cyclic C(CHCH3)CHCHCHCH adsorbed on the Ir(111) surface by RPBE//rev-vdW-DF2 (remark: the same calculation in rev-vdW-DF2 missed its lab check) => adsorption energy (negative values indicate binding) -1.67 eV, ΔE_form (ref. CH4(g) and H2(g)) 7.36 eV
dissociation of adsorbed CH3OH into adsorbed CH3 and OH on the Al-terminated RuAl(100) surface by harmonic transition-state theory on optB88-vdW//rev-vdW-DF2 (remark: the same calculation in rev-vdW-DF2 missed its lab check on barriers; a structure isn't fully relaxed) => log10 of the forward rate constant in s⁻¹ at 200 °C 7.2, log10 of the forward rate constant in s⁻¹ at 300 °C 8.5, log10 of the forward rate constant in s⁻¹ at 400 °C 9.4, lg(k_rev/s⁻¹) at 300 °C, site-normalised, unit coverages -8.5, log10 of the reactive sticking coefficient at 300 °C -1.2
Cu-Cu contact between fcc (111) faces with interfacial Si at 7.5 at/nm², written from bottom to top, close-packed rows parallel, upper lead a twin of the lower by PBEsol + Landauer transport (remark: the same calculation in r2SCAN missed its lab check on sharp joins of pure metals; an idealized interface; a lower structure may exist) => AR 0.276 fΩ m², mean electron reflection probability 23.5 %, Landauer conductance per unit area 0.8524 ×10¹⁵ S/m²
CH3CH2CH* → CH3CH2C* + H* on the Si-terminated NiSi2(111) surface by RPBE//rev-vdW-DF2 (remark: not checked against measurements) => surface reaction energy ΔE, each adsorbate in its own cell 0.55 eV
nitrogen substituting for oxygen in amorphous indium gallium zinc oxide (In:Ga:Zn = 2:1:1), relative to half a molecule each of N2 and O2, electron chemical potential at the CBM, O site with original nearest neighbours Zn at 1.99, 2.02 Å and In at 2.15, 2.17 Å by DD-PBE0 (remark: a learned potential made the glass; not checked against measurements, and a related check on crystals missed; one site in one model) => E_f (q = +1) 6.81 eV, E_f (q = -1) 3.62 eV
the gas-phase reaction W(OtBu)6 → W(OH)(OtBu)5 + Me2C=CH2 by ωB97M-V//PBE0-D3(BJ) (remark: not checked against measurements) => reaction enthalpy ΔH_r at T = 298 K 61.2 kJ/mol, ΔG_r at 298 K and 1 bar 0.0 kJ/mol, ΔG_r at 500 K and 1 bar -41 kJ/mol, ΔG_r at 700 K and 1 bar -83 kJ/mol
product complex of the gas-phase ligand exchange Nb((CH3)3CN)(N(CH3)2)3 + SiH2Cl2 → Nb((CH3)3CN)(N(CH3)2)2Cl + SiH2ClN(CH3)2, singlet state by ωB97X-D3(BJ) => silicon–nitrogen distance for the bond that the reaction forms 1.82 Å, MBO of the Si–N bond that forms in the reaction 0.81
AlBrCl(ads) → AlBr(ads) + Cl(ads) on Al-terminated γ-TiAl(110) by RPBE//rev-vdW-DF2 => transition-state energy relative to the adsorbed reactant 0.32 eV
amorphous SiO2 with 4.1×10¹⁴ OH/cm², reaction O-H* + Si2Cl6 → O-Si(SiCl3)Cl2* + HCl, 1.45 nm² supercell by ωB97M-V//r2SCAN+rVV10 with a CCSD(T) cluster correction (remark: not checked against measurements; one patch of a glass that a learned potential made; the slab has a lower form) => energy of the adsorbed products relative to the separated reactants -1.00 eV, ΔE_rxn (separated reactants → separated products) -0.68 eV, energy cost of desorbing the volatile by-product 0.32 eV
ZnInGaO4 in R3m, Cr on In's site, ordered model, neutral, 3 unpaired electrons, 1e20 defects/cm³ by HSE06 (partly with r2SCAN force constants) + T-matrix and Boltzmann transport (remark: the same calculation in r2SCAN missed its lab check; leaves out scattering by the defect's spin or reorientation; the real, disordered material conducts heat much less well) => mean defect scattering rate of 0.5 THz phonons 0.0062 ns⁻¹, mean defect scattering rate of 1 THz phonons 0.097 ns⁻¹, mean defect scattering rate of 1.5 THz phonons 0.52 ns⁻¹, mean defect scattering rate of 2 THz phonons 1.4 ns⁻¹, mean defect scattering rate of 3 THz phonons 23 ns⁻¹, mean defect scattering rate of 4 THz phonons 28 ns⁻¹
Si-doped tetragonal HfO2 (P42/nmc) with 6.25% of the cation sites substituted, polar-phase (111) in-plane lattice, ε_∥ = +2%, this phase in its lowest-energy epitaxial orientation, single quasirandom Hf30Si2O64 supercell by DFT-PBEsol (remark: not checked against measurements; the tetragonal cell is distorted, and is tetragonal only on average) => mean electronic dielectric constant 5.00
H-terminated Si(100)-(2×1) (one H per dimer atom), Br atom (in Br3Hf; bonded to Hf; one of 3 alike) of the adsorbed product of the step Si-H* + HfBr4 → Si-HfBr3* + HBr, surface coverage 0.85 nm⁻² by r2SCAN ΔSCF on r2SCAN+rVV10 geometries (remark: not checked against measurements; the product may have lower forms) => Br 3d5/2 core-level shift with respect to Hf-bound Br in gaseous HfBr4 -1.52 eV, Br 3d5/2 BE shift, initial-state part (reference: Br bonded to Hf in gas-phase HfBr4) -0.09 eV, final-state contribution to the Br 3d5/2 core-level shift relative to Br bonded to Hf in gas-phase HfBr4 -1.43 eV
sinoite (disilicon dinitride oxide), O-vacancy pair (ON–VN), charge 0, atom: Si with 1 O at 1.63 Å, 2 N at 1.74 to 1.76 Å and 1 Si at 2.30 Å, 2.0 Å from the defect by HSE06 ΔSCF on r2SCAN geometries (remark: such values missed their lab check; the frozen core may make Si's shifts 10 to 20% too large) => Si 2p core-level binding energy shift from the defect-free crystal -0.95 eV
interstitial O in amorphous In-Ga oxide (In:Ga = 2:1), at a site where it rests at charge 0 as a peroxide ion, with O bonded to Ga at 1.96 Å, Ga at 2.23 Å, and O bonded to Ga at 1.96 Å, In at 2.28 Å by HISS (remark: a learned potential made the glass; not checked against measurements, and a related check on crystals missed; a single hole may be bound too weakly; one site in one model) => effective two-electron correlation energy (U_eff) -0.45 eV
isolated system of one neutral argon atom and one neutral zirconium atom, pair potential normalized to the Coulomb repulsion of the bare nuclei, lowest electronic state obtained by scalar-relativistic r2SCAN (remark: not checked against measurements; r2SCAN's free Zr atom has a configuration that isn't the lowest in CCSD(T)) => ratio of the interatomic potential to the unscreened nuclear Coulomb repulsion at 2.8 Å 1.79e-05, ratio of the interatomic potential to the unscreened nuclear Coulomb repulsion at 3 Å 2.62e-06
aqueous cleavage of the Ga-O bond of [Ga(OH)3-OSi(OH)3]⁻ (a cluster model of a silicate of Ga) by F⁻, extra explicit waters: 3, etchant: 1 M, path: new group binds to the metal first by r2SCAN-D4/SMD//B3LYP-D4 (remark: this method missed its lab check; the change with temperature is unreliable; continuum solvation is poor at so high a charge; the metal has fewer neighbors than in many solids, so may react far more easily than its film; the metal may hold too few waters; ωB97M-V's barriers on metals are below measured ones; forms with a further bridge, which can be much lower, were left out) => common logarithm of the transition-state theory (TST) rate per bond per second in 1 molar etchant at 80 °C 3.8